RbLiZnS2 (C2/c), +3% biaxial strain in the (100) plane; GGA-PBEsol; low-frequency dielectric constant: 10.3
Al$_2$PtTi (No. 225); GGA-PBEsol; net spin moment: 0.52 Bohr magnetons per atom